Computed values

* HfSi3O8 (P3), 1.5 GPa: WC mean electron mass 0.73 electron masses
* In2GaAlO6 (P-6m2), +4.5% shear strain between [0001] and [11-20]: DFT-PBE mean electron mass 0.22 electron masses
* Sc5InN6 (P2/m), ε_biax = +1.6% in the (001) plane: WC mean electron mass 0.26 electron masses
* ordered Si0.5Ge0.5O2 (I41md): revTPSS mean electron mass 0.34 electron masses
* Ag3SBr (R3): DFT (LDA) mean electron mass 0.24 electron masses
* ordered Cd0.5Zn0.5SnO2 (P4mm): rVV10 mean electron mass 0.43 electron masses
* YScGa2O6 (P21/c): GLLB-SC mean electron mass 0.45 electron masses
* sodium germanate (Cmc21), ε_biax = +1.5% in the (001) plane: GLLB-SC mean electron mass 0.55 electron masses
* InGaN2 (P3m1): rSCAN mean electron mass 0.07 electron masses
* GeSi2N4 (Pm), +2.4% biaxial strain in (001), no Poisson relaxation: GFN1-xTB (tight binding) mean electron mass 0.80 electron masses
* BiScN2 (C2/m): DFT-PBE mean electron mass 0.45 electron masses
* Pb4Sn2Ta2O13 (Imm2): DFT-PBEsol mean electron mass 0.33 electron masses